[rev-vdW-DF2] Ru(Me-amd)2(CO)2 adsorbed on Al-terminated RuAl(100) precovered with 14.9 Al per nm², 1.61 nm² cell, Me-amd: N,N'-dimethylacetamidinate (remark: the surface itself rearranges; the layer is metastable): C-C bond length within the adsorbate = 1.49 Å, longest Ru-C bond length within the adsorbate = 2.17 Å, longest C-O bond length within the adsorbate = 1.53 Å